formula & symmetry & case & functional & binding energy for single-Be insertion [eV] & volume change on inserting one Be atom [Å3] & ΔM_tot of the cell on adding one Be atom [Bohr magnetons] \\
\hline
Zr3Cu4Ge6 & I4/mmm, no. 139 & point defect Be_i & DFT-r2SCAN & -0.36 & 6.6 & 0.00 \\
ScHf3N2 & P-3m1, no. 164 & point defect Be_i & DFT-r2SCAN & -0.71 & 8.6 & 1.17 \\